| Formula | Symmetry | Functional | Orientationally averaged effective hole mass (harmonic average) [m₀] | Shear modulus (VRH average) [GPa] | Young's modulus (Voigt–Reuss–Hill average) [GPa] | C11 [GPa] | C12 [GPa] |
|---|---|---|---|---|---|---|---|
| LiNbRuPb | F4̄3m | GAM | 0.669 | 61.70 | 159.4 | 191.2 | 95.87 |